[ωB97M-V//ωB97X-D3(BJ)] gas-phase dissociation HfCp2(OH)⁺ → HfCp(OH) + Cp⁺ (remark: not checked against measurements; spin-contaminated): ΔE_diss(0 K) = 7.18 eV
[r²SCAN+rVV10//rev-vdW-DF2] AlHCl* → AlH* + Cl* on Co(0001) (remark: this method puts whole depositions too far uphill): reaction energy relative to isolated adsorbed species, without coadsorbate interactions = -0.38 eV
[r²SCAN+rVV10 on rescaled r²SCAN geometries] IrAl intermetallic [Pm3̄m], N trapped at a vacancy of Al (remark: not checked against measurements; the real crystal is probably full of vacancies, unlike this ideal one): log10 of the vacancy concentration per host atom required to trap 50% of the N at 100 °C = -2.2, log10 of the vacancy concentration per host atom required to trap 50% of the N at 400 °C = -1.3, log10 of the vacancy concentration per host atom required to trap 50% of the N at 800 °C = -0.9
[r²SCAN + spin-orbit coupling + a Boltzmann size-effect model] NiAs-type CuSn, single-crystalline, specularity parameter p = 0, average over crystal orientations (remark: not checked against measurements; its bulk resistivity comes from a calculation that missed its lab check): electrical resistivity at T = 295 K for a square cross-section interconnect line with 5 nm width = 24.4 uOhm cm, electrical resistivity at T = 295 K for a square cross-section interconnect line with 10 nm width = 15.2 uOhm cm, electrical resistivity at T = 295 K for a square cross-section interconnect line with 20 nm width = 10.5 uOhm cm, electrical resistivity at T = 295 K for a square cross-section interconnect line with 50 nm width = 7.73 uOhm cm
[r²SCAN with HSE06 band edges] zinc-blende Ge₀.₅Si₀.₅, gold substitutional on germanium (Au(Ge)) (remark: a charge may not be stable; a further charge may be stable): lowest stable charge state q = -2 e
[r²SCAN+rVV10] atomic Cl adsorbed on Ru(0001), with a quarter layer of O in hcp hollows (2×2), coverage of 0.99 × 10¹⁴ cm⁻² (remark: not checked against measurements): ΔE_ads (negative means binding) = -3.59 eV, energy of adsorption from half an isolated Cl₂ molecule = -2.28 eV
[r²SCAN ΔSCF on r²SCAN+rVV10 geometries] hydroxylated (1̄11) surface of monoclinic HfO₂ with 2.3 terminal and 2.3 bridging OH groups per nm², C atom (in C8H21HfN2O; bonded to 2 H, N and C; one of 4 alike) of the adsorbed product of the step O-Hf(NEt2)3* + H2O → O-Hf(NEt2)2(OH)* + HNEt2 (earlier: Hf(NEt2)4 binds at O-H and loses NEt2 as HNEt2), coverage 0.76 × 10¹⁴ cm⁻² (remark: its lab check passed, but had no case like this; the product may have lower forms): C 1s core-electron binding energy (CEBE) from the adsorbate-free substrate's vacuum level on a scale anchored to one measured line = 290.72 eV
[r²SCAN on r²SCAN+rVV10 geometries] amorphous Al2O3 with 7.2 OH per nm², N atom (bonded to 2 C and Si) of intact adsorbed SiH2(NMe2)2, coverage 0.90 per nm² (remark: one small patch, and a learned potential made the glass; the surface is metastable, as it has a lower form): Bader atomic charge q(N) in the electronic ground state = -1.56 e, Bader atomic charge q(N) in the core-hole final state, hole charge counted = -1.35 e, change in adsorbate Bader electron population from the ground state to the core-hole state (overestimates electron transfer) = 0.09
[r2SCAN meta-GGA] silicon dangling bond back-bonded to three nitrogen atoms near the interface of Si₃N₄ on polar Al₀.₂₅Ga₀.₇₅N faces, 1.0 Å into the amorphous Si3N4 from interface 2, the N face, (000-1), of Al0.25Ga0.75N against Si3N4, total charge +1, reaction: Si-H + H on an anion → bare Si + H2 (remark: one path at one site in one model; the end is hardly a minimum; not checked against measurements): energy of the final state with respect to the bare neutral dangling bond, a free H₂ molecule and a hole at the Al₀.₂₅Ga₀.₇₅N valence band maximum = -2.10 eV
[HSE06 on r²SCAN geometries] a-GaZnO (Ga:Zn = 2:1), Ga atom (neighbours O at 1.84, 1.85, 1.88 and 1.90 Å; nearest metal Ga at 3.19 Å; 4.5 Å from the defect) at an O vacancy (charge +1; the missing O was bonded to 2 Ga and 1 Zn; nearest metals Ga at 1.5 Å, Zn at 2.3 Å, Ga at 2.4 Å, Ga at 3.0 Å and Ga at 3.1 Å) (remark: a learned potential made the glass; this form is never the stable one in HSE06): local s spin magnetization inside the PAW sphere = 0.003 electrons, α minus β p-electron population in the atom's PAW sphere = 0.004 electrons, d-projected spin population within the atomic PAW sphere = 0.001 electrons
[r²SCAN+rVV10] perovskite SrTiO3, (110) film at 0% biaxial strain, space group R3c, pseudocubic axes a ≤ b (remark: this method missed its lab check; functionals disagree on how polar it is; the cell is polar, so this may be a frozen ferroelectric's response; its symmetry isn't settled; r2SCAN+rVV10 missed a lab check of how strain shifts anatase's soft mode; omits the quantum motion that keeps real SrTiO3 non-polar): ω_soft (E ∥ a) = 18 1/cm, soft-mode frequency ω_s in the b direction = 15 1/cm, frequency of the c-polarised soft phonon = 15 1/cm, relative contribution of the soft mode to the lattice dielectric constant along a = 0.28, Δε_soft/ε_ion along b = 0.27, soft-mode fraction of the ionic dielectric tensor component ε_ion,cc = 0.42
[harmonic transition-state theory on rev-vdW-DF2] reaction Sc(MeCp)3* + H* → Sc(MeCp)2* + MeCpH* on Al/Sc-terminated Al3Sc(111), MeCpH: 1-methylcyclopentadiene (remark: this method missed its lab check on barriers; the saddle is only one stage's, and another may be higher; DFT didn't follow the whole path): base-10 logarithm of the per-site forward rate constant in s⁻¹ at 200 °C and unit coverages = -0.8, base-10 logarithm of the per-site forward rate constant in s⁻¹ at 300 °C and unit coverages = 1.6, base-10 logarithm of the per-site forward rate constant in s⁻¹ at 400 °C and unit coverages = 3.3, log10 k_b (s⁻¹ per site, unit coverages) at 300 °C = 3.1
[harmonic transition-state theory on RPBE//rev-vdW-DF2] chlorine transfer from adsorbed SiCl₃N(C(CH₃)(NCH₃))(CH₃) to the Ni-terminated δ-Ni₂Si(100) surface (b < a < c cell) leaving adsorbed SiCl₂N(C(CH₃)(NCH₃))(CH₃) (remark: a lower, chelated state may have been missed; DFT didn't follow the whole path; the reactant is unbound in this method, so this means little): log10(k_1/s⁻¹), forward step, T = 200 °C = 3.8, log10(k_1/s⁻¹), forward step, T = 300 °C = 5.1, log10(k_1/s⁻¹), forward step, T = 400 °C = 6.1
[r²SCAN-D4/SMD//B3LYP-D4] aqueous cleavage of the Si-H bond of SiH(SiH3)2-H (a cluster model of silicon) by water (helped by ethylenediamine), 1 M etchant, 3 more waters treated explicitly, associative channel (remark: this method missed its lab check): Gibbs energy of activation at 25 °C taken as the largest increase from the reactants or any preceding minimum = 67.9 kJ mol⁻¹, log10 of the per-bond transition state theory rate in s⁻¹ at 25 °C in 1 M etchant = 0.9
[r²SCAN+rVV10//rev-vdW-DF2] Si₂H₆* → SiH₃SiH₂* + H* on Mo(110) precovered with 5.3 Cl/nm², A = 1.12 nm² (remark: the same calculation in rev-vdW-DF2 missed its lab check on clean surfaces' barriers; the layer rearranges into a higher form than its reference, and a lower one may exist; an adsorbate has partly split; an adsorbed state may be short-lived; the top lies below the separated reactants or products): E_a,rev (from separately adsorbed products) = -0.04 eV
[r2SCAN meta-GGA] Ni adatom on Ni/Si-terminated fluorite NiSi2(331), bulk-terminated, minimum-surface-energy termination (remark: this method missed its lab check on pure metals' adatoms; which defect holds an off-stoichiometry is unsure; a lower path may exist; this ideal face wouldn't be stable in equilibrium): total activation energy of diffusion (E_form + E_mig) in the [1̄10] direction, stoichiometric crystal at 300 °C = 2.99 eV, ΔE_f + ΔE_m for diffusive transport perpendicular to [1̄10], stoichiometric crystal at 300 °C = 3.80 eV